{"formula": "K2Pb2Ge2O7(10-10)", "sg": "P-3", "case": "10.0 Å thick film", "xc": "PBEsol", "ionization energy [eV]": 4.7}
{"formula": "YbCuBi", "sg": "Cmc21", "case": "substitutional Zn on the Cu site, 1 out of 8", "xc": "r²SCAN", "lattice constant a [Å]": 4.639, "lattice constant b [Å]": 8.040, "lattice constant c [Å]": 7.506, "mean distance from the doped site to its 7 nearest neighbours [Å]": 2.981, "change in volume per atom [%]": 0.903}
{"formula": "HgZn2Te3", "sg": "Cc", "xc": "HSE06", "volume [Å³/atom]": 31}
{"formula": "La6Ag6BiSb5", "sg": "Cmc21", "case": "pair in the far arrangement", "xc": "HSE06", "remark": "doubtful: it includes the strain energy of another functional's geometry", "interaction energy of the pair (negative for attraction) [eV]": -0.011}
{"formula": "MgZnRhO4", "sg": "Imma", "case": "substitutional Ir on the Rh site, 1 out of 4", "xc": "GAM", "density of states within about 0.4 eV of the Fermi level [states/eV per atom]": 0.496, "spin polarisation near the Fermi level [%]": -30.79, "net spin moment of the cell [μB]": 2.957, "largest spin moment on one atom [μB]": 0.913}
{"formula": "SrSnTeO6(11-20)", "sg": "P312", "case": "5.3 Å thick film", "xc": "SCAN+rVV10", "remark": "doubtful: it includes the strain energy of another functional's geometry", "surface energy [J/m2]": 1.3}
{"formula": "15R-ZnS", "case": "substitutional Bi on the Zn site (site 4 of 5), 1 out of 15", "xc": "MS1", "remark": "doubtful: it includes the strain energy of another functional's geometry", "substitution energy [eV]": 3.3}
{"formula": "LaRu2GeP(1 0 0)", "sg": "I4mm", "case": "8.3 Å thick film", "xc": "SG4", "remark": "doubtful: it includes the strain energy of another functional's geometry", "surface energy [J/m2]": 2.0}
{"formula": "CaScTaIr2", "case": "(100) film, about 9 Å thick, with Ru for the outermost Ir", "xc": "PBEsol", "mean distance to the nearest neighbour [Å]": 2.594, "height between the outermost atoms [Å]": 6.802, "distance from a replaced site to the nearest atom of the rest of the film [Å]": 2.342}
{"formula": "PdAl2", "sg": "Fm-3m", "case": "substitutional Ti on the Al site, 1 out of 32", "xc": "LDA", "remark": "doubtful: it includes the strain energy of another functional's geometry", "substitution energy [eV]": 0.9}
{"formula": "cubic HfV2O7", "sg": "Pa-3", "case": "substitutional Cd on the vanadium site, 1 out of 8", "xc": "HSE06", "calculated gap between filled and empty levels [eV]": 2.789, "net spin moment of the cell [μB]": 3, "largest spin moment on one atom [μB]": 0.654}
{"formula": "Ti3IrRh2(1 0 1)", "sg": "P4/mmm", "case": "8.4 Å thick film", "xc": "r²SCAN", "mean distance to the nearest neighbour [Å]": 2.551, "distance between the film's outermost nuclei [Å]": 7.669, "shortest distance between two atoms [Å]": 2.517}